Task: estimate the r2SCAN+rVV10 result for (tert-butylimido)tris(dimethylamido)tantalum adsorbed on clean tungsten (110) surface (lateral cell area: 1.13 nm²).
Answer: adsorption energy for molecular (undissociated) adsorption, negative if favorable -4.60 eV

Task: estimate the rev-vdW-DF2//r2SCAN+rVV10 result for tricarbonyl(trimethylenemethane)ruthenium adsorbed on a full inhibitor layer of pentanenitrile (bound by BuCN → C5H8N* + ½ H2; 2.5 per nm²), less one molecule per cell, on clean ruthenium (0001) surface (lateral cell area: 1.57 nm²) (remark: not checked against measurements).
Answer: adsorption energy for molecular (undissociated) adsorption, negative if favorable -2.82 eV